First-principles data

Formula & Symmetry & System & Theory & Remark & Formation energy [eV] \\
\hline
B$_{4}$Mo & Immm, no. 71 & neutral Vac$_{\mathrm{Mo}}$, Mo-rich limit, 25-atom supercell & PET-MAD-S 1.6 (machine-learned potential) & - & 4.82 \\
ordered InSe$_{0.75}$S$_{0.25}$ & P3m1, no. 156 & neutral Vac$_{\mathrm{S}}$, 32 atoms per supercell, pure elements as reference & PBEsol+D3 & doubtful: it includes the strain energy of another functional's geometry & 2.75 \\
NTi & P6$_{3}$/mmc, no. 194 & neutral Vac$_{\mathrm{N}}$, N-rich limit, 36-atom supercell & DFT (PBE) & doubtful: it includes the strain energy of another functional's geometry & 2.47 \\
defect chalcopyrite ZnGa2Te4 & I-4 & neutral Ga-on-Zn antisite, 35-atom cell, from the pure elements & PET-OMat-S (machine-learned potential) & - & 0.48 \\
SnSiS2Se2 & Pm & neutral Se interstitial, 24-atom cell, from the pure elements & DFT-LDA & doubtful: it includes the strain energy of another functional's geometry & 0.65 \\
B$_{6}$Ba & R-3m, no. 166 & neutral C$_{\mathrm{i}}$, +3% biaxial (111) strain, 28-atom supercell, Ba-rich conditions & SevenNet-l3i5 (machine-learned potential) & - & 2.82 \\
AlAs & Imm2, no. 44 & neutral Al$_{\mathrm{i}}$, -1.6% biaxial (110) strain, 32-atom supercell, Al-rich conditions & DFT (PBEsol) & - & 3.54 \\
TiPt2Se6 & P-3m1 & neutral Se vacancy (site 1 of 3), 36-atom cell, from the pure elements & PBE+D3(BJ) & - & 2.03 \\
Al$_{6}$NbTi & Cmmm, no. 65 & neutral Vac$_{\mathrm{Ti}}$, 32 atoms per supercell, pure elements as reference & PET-OMAD-S (machine-learned potential) & - & 2.37 \\
HfZr3C4 & Pm-3m & neutral C vacancy (next to 2 Hf and 4 Zr), 32-atom cell, from the pure elements & DFT (PBEsol) & - & 1.21 \\
skutterudite IrSb$_{3}$ & - & neutral Vac$_{\mathrm{Ir}}$, Sb-rich limit, 32-atom supercell & PET-MAD-S 1.6 (machine-learned potential) & - & 1.97 \\
Sb$_{2}$Te$_{3}$ & Pnma, no. 62 & neutral Vac$_{\mathrm{Sb}}$ (7-fold site), Te-rich limit, 40-atom supercell & r²SCAN+rVV10 & doubtful: it includes the strain energy of another functional's geometry & 1.58 \\
defect chalcopyrite CdIn$_{2}$Se$_{4}$ & - & neutral In$_{\mathrm{Cd}}$, 35 atoms per supercell, pure elements as reference & SevenNet-0 (machine-learned potential) & - & -0.06 \\
In3GaO6 & R3 & neutral In vacancy (site 2 of 3), 40-atom cell, from the pure elements & AM05 & doubtful: it includes the strain energy of another functional's geometry & 8.46 \\
HCdOCl & P63mc & neutral Cd vacancy, 32-atom cell, from the pure elements & DFT (PBEsol) & - & 5.75 \\
β-N$_{4}$Si$_{3}$ & P6$_{3}$/m, no. 176 & neutral Vac$_{\mathrm{Si}}$, Si-rich limit, 28-atom supercell & optB88-vdW & doubtful: it includes the strain energy of another functional's geometry & 11.56 \\
ordered InSb$_{0.75}$As$_{0.25}$ & P-43m, no. 215 & neutral H$_{\mathrm{i}}$, 32 atoms per supercell, pure elements as reference & DFT (PBE) & doubtful & 0.78 \\
marcasite-type RuSb$_{2}$ & - & neutral Ru$_{\mathrm{Sb}}$, +0.8% biaxial (001) strain, 24-atom supercell, Ru-rich conditions & DFT (PBE) & - & 2.96 \\
Al$_{2}$AsGaP$_{2}$ & P1, no. 1 & neutral Ga$_{\mathrm{Al}}$ (site 2 of 4), 24 atoms per supercell, pure elements as reference & WC & doubtful: it includes the strain energy of another functional's geometry & 0.39 \\
CHfNZr & P3m1, no. 156 & neutral Vac$_{\mathrm{N}}$, 36 atoms per supercell, pure elements as reference & r2SCAN meta-GGA & - & 2.88 \\
AlFeLa$_{2}$O$_{6}$ & R-3, no. 148 & neutral Vac$_{\mathrm{La}}$, 40 atoms per supercell, pure elements as reference & DFT (PBEsol) & - & 8.54 \\
BiSbSnTe$_{4}$ & R3m, no. 160 & neutral Bi$_{\mathrm{Sn}}$, 28 atoms per supercell, pure elements as reference & r²SCAN+rVV10 & doubtful: it includes the strain energy of another functional's geometry & 0.67 \\
Au$_{2}$In$_{3}$Sn & R3m, no. 160 & neutral Vac$_{\mathrm{Au}}$ (next to 7 In and 1 Sn), 24 atoms per supercell, pure elements as reference & DFT (PBEsol) & - & 1.10 \\
B19 TiPt & Pmma & neutral Ti-on-Pt antisite, 32-atom cell, Ti-rich & PET-OMAD-S (machine-learned potential) & - & 0.04 \\